Calculated properties

With r2SCAN ΔSCF on r2SCAN+rVV10 geometries, we obtain for a surface Ru atom (bonded to 9 Ru, and to 2 C of the adsorbate; 0.1 Å above the adsorbate-free surface's top heavy atom) beside intact adsorbed acetylacetone (enol) on bare Ru(0001) (coverage 0.99 per nm²) (remark: its lab check passed, but had no case like this) a Ru 3d5/2 core-level binding energy relative to E$_{F}$ (calibrated against one experimental peak) of 279.70 eV, a ruthenium 3d5/2 core-electron binding energy shift (ΔCEBE) from the same level in the substrate of -0.29 eV, an initial-state contribution to the Ru 3d5/2 core-level shift relative to the substrate peak of -0.33 eV and a ΔBE_final(Ru 3d5/2) vs. substrate peak of 0.04 eV.
With RPBE ΔSCF on r2SCAN+rVV10 geometries, we obtain for a surface Ru atom (bonded to 6 Al and 4 Ru, and to N of the adsorbate; 0.2 Å above the adsorbate-free surface's top heavy atom; one of 2 alike) beside intact adsorbed Zr(NMe2)4 on clean RuAl(110) (coverage = 1.00/nm2) (remark: its lab check passed, but had no case like this; its calibration, in a metal, may not carry over) a Ru 3d5/2 core-level binding energy relative to E$_{F}$ (calibrated against one experimental peak) of 279.00 eV.